DFT results

1. orthorhombic Cu2P5SbTi4 [Fmm2, #42]: DFT (PBEsol) (remark: doubtful) alloy formation enthalpy from the P-4m2 parent compounds CuTi2Sb3 and CuTi2P3 69.32 meV/atom